Calculated properties

Calculations on intermetallic Mn₂CoRhZn₄ in No. 123 (superlattice period 1 + 1) with DFT (PBEsol) yield a formation energy of -0.08 eV/atom.
With PET-OMat-S (machine-learned potential), we obtain for intermetallic SrZnIn₂Sn in No. 107 a formation energy of -0.33 eV/atom.
Calculations on intermetallic ScPtPdZn in No. 119 with vdW-DF-cx (remark: doubtful: it includes the strain energy of another functional's geometry) yield a formation energy of -0.98 eV/atom.
With WC, we obtain for NaAgCdSeS in P3m1 (1 + 1 superlattice) a formation energy of -0.57 eV/atom.
With DFT (PBEsol), we obtain for intermetallic LaCd₃ in No. 225 a formation energy of -0.33 eV/atom.
Calculations on ZrSnS₂Se₂ in No. 8 with r2SCAN+D3(BJ) yield a formation energy of -1.06 eV/atom.
With AM05, we obtain for YGe₃ (yttrium germanide) in No. 63 (remark: doubtful: it includes the strain energy of another functional's geometry) a formation energy of -0.52 eV/atom.
With PET-OMat-S (machine-learned potential), we obtain for TaRhCuPt3 in R3m a formation energy of -0.23 eV/atom.
Calculations on Zr6CN in P312 with DFT (PBEsol) yield a formation energy of -0.73 eV/atom.
With hybrid DFT (HSE06), we obtain for intermetallic Ca₂La₂Zn₂Al in No. 160 (superlattice period 4 + 4) a formation energy of -0.19 eV/atom.
With TM, we obtain for CaCe3Se2S2 in Cmmm (1 + 1 superlattice) (remark: doubtful: it includes the strain energy of another functional's geometry) a formation energy of -1.99 eV/atom.
With SCAN, we obtain for SrGeO3 in Pm-3m (remark: doubtful: it includes the strain energy of another functional's geometry) a formation energy of -2.50 eV/atom.
With DFT (PBEsol), we obtain for intermetallic BaSrAg₄Pd₂ in No. 12 (superlattice period 2 + 2) a formation energy of -0.27 eV/atom.
With DFT (PBEsol), we obtain for ZnInPO in No. 26 a formation energy of -0.73 eV/atom.
Calculations on intermetallic Nb₅Cu in No. 65 with DFT (r2SCAN) yield a formation energy of 0.07 eV/atom.
Calculations on chalcopyrite MgGeSb₂ with PET-MAD-S 1.6 (machine-learned potential) yield a formation energy of -0.13 eV/atom.